According to r2SCAN+U, MgMo2O2(PO4)2 in P1 (remark: without LO-TO splitting) has a highest-frequency Γ mode without LO–TO splitting of 1125 cm-1.
At the r²SCAN level, beta-lithium beryllium silicate (remark: signs depend on the cell's orientation) shows an e31 of 0.11 C/m2, an e32 of -0.11 C/m2, an e33 of 0.00 C/m2 and an e35 of -0.21 C/m2.
According to HSE06 + spin-orbit coupling, Hg3CdS4 in I-42m has an a-axis electrical conductivity per relaxation time σ/τ of the undoped material at 600 K of 0.0019 ×10¹⁸ per Ω m s, an a-axis electrical conductivity per relaxation time σ/τ of the undoped material at 900 K of 0.048 ×10¹⁸ per Ω m s, a conductivity-to-relaxation-time ratio (undoped, c direction, 600 K) of 0.0019 ×10¹⁸ per Ω m s and a conductivity-to-relaxation-time ratio (undoped, c direction, 900 K) of 0.048 ×10¹⁸ per Ω m s.
According to HSE06 + spin-orbit coupling, Ga2GeSe in I-42d has an a-axis electrical conductivity per relaxation time σ/τ of the undoped material at 900 K of 0.0051 ×10¹⁸ per Ω m s and a conductivity-to-relaxation-time ratio (undoped, c direction, 900 K) of 0.0050 ×10¹⁸ per Ω m s.
At the r2SCAN+U level, MnBaTeO6 in P312 (at a temperature of 600 K) shows a frequency at 50% cumulative lattice thermal conductivity for 100 nm grains of 84 cm-1 and a frequency at 90% cumulative lattice thermal conductivity for 100 nm grains of 311 cm-1.
According to r²SCAN, niobium tin carbide MAX phase has a mean linear CTE at 300 K of 7.6 ×10⁻⁶ K⁻¹, a mean CLTE, 300 K to 1000 K of 8.3 ×10⁻⁶ K⁻¹, a full-QHA average linear expansion coefficient α at 300 K of 8.0 ×10⁻⁶ K⁻¹, a Gruneisen constant at 300 K of 1.70, a thermal pressure coefficient γV at 300 K of 3.8 MPa/K and a zero-point volume expansion of 0.43 % of volume. As measured, it has a linear thermal expansion coefficient of 9.3 10⁻⁶/K (average over a and c axes, high-temperature diffraction).
At the r2SCAN+rVV10 level, Ca6P3N in R-3 shows an rms displacement of Ca along c at 298 K of 0.121 Å, a root mean square atomic displacement (Ca, ⊥ c, 298 K) of 0.102 Å, an rms displacement of P along c at 298 K of 0.123 Å, a root mean square atomic displacement (P, ⊥ c, 298 K) of 0.098 Å, an rms displacement of N along c at 298 K of 0.108 Å and a root mean square atomic displacement (N, ⊥ c, 298 K) of 0.097 Å.
According to r²SCAN, Ti3P-type Nb3Si in P4_2/n (at a temperature of 300 K) (remark: metallic, and in good metals electrons carry most of the heat; the lattice part leaves out scattering by electrons, so may be too high) has a PBEsol Wiedemann-Franz electronic thermal conductivity κel at 300 K of 6.6 W m-1 K-1, a κ_lat of 10 W m-1 K-1, a phonon thermal conductivity of the isotopically pure crystal of 10 W m-1 K-1, a phonon thermal conductivity for a grain size of 100 nm of 5.8 W m-1 K-1, a phonon thermal diffusivity of 4.8 mm²/s, a heat capacity at constant volume (Cv) of 2.19 MJ/(m³ K) and a heat-capacity-weighted phonon–phonon linewidth in per cent of frequency of 0.48.
According to r²SCAN, MoNb12O33 in P1 has a peak center of the strongest Raman line of 575 cm-1, a percent area of the most intense Raman band of 15, a Raman efficiency dS/dΩ of the most intense line of 830 ×10⁻⁹ per cm per sr, a differential Raman cross section per unit volume summed over all lines of 5700 ×10⁻⁹ per cm per sr and an average high-frequency dielectric constant ε∞ of 5.12.
At the r2SCAN+rVV10 level, CuGd2RbSe4 in Cmcm (at a temperature of 300 K) shows a percentage ratio of third-order to harmonic forces under classical thermal sampling of 21, a four-phonon scattering as a percentage of all scattering of heat-carrying phonons of 13 and a percent of lattice heat conduction due to interband phonon tunneling of 7.
According to r2SCAN+U, CoY2GeO6 in P2_1/c (remark: without LO-TO splitting) has a highest-frequency Γ mode without LO–TO splitting of 678 cm-1.
At the r2SCAN+U+rVV10 level, FeI2 in C2/m shows a phonon cutoff frequency of 197 cm-1, a zone-center wavenumber νLO of the highest longitudinal mode of 195 cm-1, a mean vibrational frequency of 100 cm-1, a Debye temperature from the first moment of the phonon density of states of 192 K, a largest phonon band gap of 7 cm-1 and a phonon zero-point energy EZP of 18.6 meV per atom.